Q: What does r2SCAN give for HfMgZn$_{4}$ (P6/mmm)?
A: The distance between nearest zinc atoms is 2.48 Å, the d$_{NN}$(Hf–Zn) is 2.87 Å and the d$_{NN}$(Mg–Zn) is 2.99 Å.

Q: What does r2SCAN give for Pd$_{5}$Y$_{2}$Zn$_{5}$ (Pmmm)?
A: The distance between nearest zinc atoms is 2.58 Å, the d$_{NN}$(Pd–Zn) is 2.60 Å and the d$_{NN}$(Y–Pd) is 2.91 Å.

Q: What does r2SCAN+rVV10 give for Cs$_{2}$HgSe$_{4}$Tl$_{2}$ (P$\bar{1}$)?
A: The distance between nearest selenium atoms is 2.40 Å, the d$_{NN}$(Hg–Se) is 2.44 Å, the d$_{NN}$(Tl–Se) is 2.93 Å and the d$_{NN}$(Cs–Se) is 3.54 Å.

Q: What does r2SCAN+rVV10 give for GeSi$_{2}$Te$_{3}$Y$_{6}$ (C2/m)?
A: The d$_{NN}$(Y–Ge) is 2.89 Å, the d$_{NN}$(Y–Si) is 2.89 Å and the d$_{NN}$(Y–Te) is 3.14 Å.

Task: estimate the r2SCAN result for Ag$_{8}$Au (I4/mmm).
Answer: distance between nearest silver atoms 2.89 Å and d$_{NN}$(Ag–Au) 2.90 Å

Task: estimate the r2SCAN result for Al$_{3}$FeYb$_{2}$ (R$\bar{3}$m).
Answer: d$_{NN}$(Fe–Al) 2.68 Å and d$_{NN}$(Yb–Al) 3.14 Å

Q: What does r2SCAN+rVV10 give for GeLa$_{6}$Sb$_{5}$ (C2/m)?
A: The d$_{NN}$(La–Ge) is 3.16 Å and the d$_{NN}$(La–Sb) is 3.24 Å.

Q: What does r2SCAN give for As$_{2}$BaOSc$_{2}$ (P4/mmm)?
A: The d$_{NN}$(Sc–O) is 2.13 Å, the d$_{NN}$(Sc–As) is 2.80 Å and the d$_{NN}$(Ba–As) is 3.52 Å.